Calculations on Na8P2S in C2/m with r2SCAN yield a computed energy band gap of 0.9 eV.

With HSE06, we obtain for C2H14N2O6P2 in P21/c a computed energy band gap of 7.9 eV.

Calculations on Mg6InBi5 in P-1 with r²SCAN+rVV10 yield a computed energy band gap of 0.0 eV.

With r²SCAN+rVV10, we obtain for Ba6BiSe4 in Cmcm a computed energy band gap of 0.0 eV.

With HSE06, we obtain for Ba3CrZr2O9 in C2/m a computed energy band gap of 2.1 eV.

With HSE06, we obtain for Ni3Mn(PO4)4 in Pm a computed energy band gap of 0.7 eV.

Calculations on SrCoIrSi2 in I-4m2 with HSE06 yield a computed energy band gap of 0.0 eV.

Calculations on La3Hf2O4N3 in Imm2 with r2SCAN yield a computed energy band gap of 2.1 eV.

With HSE06, we obtain for Ag3Mn2Cl8 in C2/m a computed energy band gap of 0.0 eV.

With HSE06, we obtain for Ca6Br5Cl7 in Amm2 a computed energy band gap of 6.2 eV.

With HSE06, we obtain for NaLiCa2F6 in R3 a computed energy band gap of 9.2 eV.

With HSE06, we obtain for BiInGa2S6 in C2/c a computed energy band gap of 2.2 eV.